| compound | system | theory | remark | result |
|---|---|---|---|---|
| amorphous InGaZnO4 | In atom (bonded to 6 O; 3.09 Å from the defect) at an O vacancy holding one H (charge -1; as H on metal; the missing O was bonded to 3 In and 1 Zn; nearest metals Zn at 1.6 Å, In at 1.9 Å, In at 2.4 Å, In at 2.4 Å and Ga at 3.5 Å) | DFT-r2SCAN | such values missed their lab check, which had only other elements; a learned potential made the glass; metals trap two of the electrons, and in HSE06 such forms are almost never as stable as charge +1 | quadrupole coupling C_Q of ¹¹⁵In 279 MHz; field-gradient asymmetry η 0.77 |
| antipolar Pbca-Hf0.5Zr0.5O2 with 3.12% of the host cations replaced by magnesium and 1.56% of the oxygen sites left vacant to compensate | clamped to the polar phase's (111) plane at +3% biaxial strain, in its own lowest orientation, one quasi-random Zr16Hf15MgO63 cell | r²SCAN+rVV10 | not checked against measurements | shortest edge of the pseudocubic cell 5.093 Å; middle edge of the pseudocubic cell 5.129 Å; longest edge of the pseudocubic cell 5.310 Å |
| atomic H adsorbed on Ir(111) precovered with 5.6 CO per nm² | 1.61 nm² cell | optB88-vdW//rev-vdW-DF2 | the same calculation in rev-vdW-DF2 missed its lab check on clean surfaces; the clean surface's cell may differ in width | change in adsorption energy from the clean surface (positive if weaker) 0.05 eV |
| gas-phase dissociative ionization e⁻ + AlMe2(NMe3) → AlMe2 + NMe3⁺ + 2 e⁻ | - | r²SCAN-D4//ωB97X-D3(BJ) | not checked against measurements | thermochemical threshold energy at 0 K 8.49 eV |
| V_O near the a-Al2O3/a-InGa3Zn2O8 interface | 2.8 Å into the amorphous InGa3Zn2O8 from interface 2, at a site bonded to 3 Ga + 1 Zn, Fermi level at the VBM of amorphous InGa3Zn2O8, against O2 molecules | DFT-r2SCAN | one site in one model; not checked against measurements | formation energy (charge +1) 2.72 eV; formation energy (charge 0) 4.33 eV |
| substitutional O at the Ta site 1.2 Å below the Si-terminated TaSi2(10-12) surface | O relaxes off the site | r²SCAN+rVV10 on rescaled rev-vdW-DF2 geometries | the same calculation in rev-vdW-DF2 missed its lab check on pure metals; metastable, as the impurity lies lower away from the site | substitution energy (O taken from gaseous H2O minus H2, Ta returned to solid Ta) 1.76 eV; segregation energy (from the like site 4.2 Å deep, negative if this site is favored) -2.45 eV |
| α-cristobalite SiO2(101) slab terminated by 4.9 single Si–OH groups per nm² of surface | etch step (*O)2SiF2 + COF2(g) → (*O)SiF3 + *OCOF (COF2 breaking the Si-O back bond; once the site has reacted with 1 HF), 1.63 nm² cell | HSE06-D3(BJ)//r²SCAN+rVV10 | not checked against measurements | adsorption energy before reaction (negative if bound) -0.41 eV; reaction energy (from the separated reactants to the product) -0.11 eV; reaction energy (from the separated reactants to the product, at the best site found) -0.45 eV |
| reaction Ti(N(CH3)2)2CpN* → Ti(N(CH3)2)2(Cp)* + N* on N/Ti-terminated TiN(100) | - | rev-vdW-DF2 | this method puts whole depositions too far uphill | reaction energy (each species adsorbed separately) 1.42 eV |